Computed values

Q: What does PET-OMat-S+D3(BJ) (machine-learned potential) give for orthorhombic Ta2NbAsO10 in #38 ((001) biaxial strain, ε = +1.5%)?
A: The strain energy is 3.742 meV atom⁻¹ and the direction-averaged in-plane stress σip (positive for tension) is 2.444 GPa.

Q: What does PET-OMat-S (machine-learned potential) give for rock-salt GeC in Fm-3m (-1.5% biaxial strain in the (001) plane)?
A: The strain energy is 5.502 meV atom⁻¹ and the direction-averaged in-plane stress σip (positive for tension) is -5.538 GPa.